Computed values

Se2S (P1)
functional: r2SCAN+rVV10
elastic shear modulus: 4.7 GPa
E-modulus: 12.4 GPa
Poisson's ratio: 0.32
ρ_calc: 3.58 g cm⁻³
bulk modulus B: 10.9 GPa
AU: 1.5

PtMnSrO6 (P312, no. 149)
functional: DFT-r2SCAN
elastic shear modulus: 44.0 GPa
E-modulus: 116 GPa
Poisson's ratio: 0.32
ρ_calc: 6.01 g cm⁻³
bulk modulus B: 96.6 GPa
AU: 1.1

Mn3SrP2 (C2/m, no. 12)
functional: DFT-r2SCAN
elastic shear modulus: 31.3 GPa
E-modulus: 76.5 GPa
Poisson's ratio: 0.22
ρ_calc: 4.73 g cm⁻³
bulk modulus B: 35.3 GPa
AU: 3.4

CoCr2V8 (C2/m, no. 12)
functional: DFT-r2SCAN
elastic shear modulus: 63.2 GPa
E-modulus: 173 GPa
Poisson's ratio: 0.37
ρ_calc: 6.91 g cm⁻³
bulk modulus B: 217 GPa
AU: 1.6